First-principles data

We ran PBEsol on ZnCd3S4 [P-43m, no. 215] and found that its highest zone-centre vibration of the computed cell is 298.1 cm⁻¹.
We ran PBEsol on TiNiGeV(100) surface [Pmn2_1, no. 31] (thickness t = 4.2 Å) and found that its work function is 4.64 eV.
We ran AM05 on lithium gallium ditelluride [R3m, no. 160] and found that its density of states within about 0.4 eV of the Fermi level is 0.096 states/eV per atom.
When zinc-blende boron monoarsenide(110) surface (thickness t = 10.1 Å) is calculated with PBEsol, the electron affinity is 4.85 eV.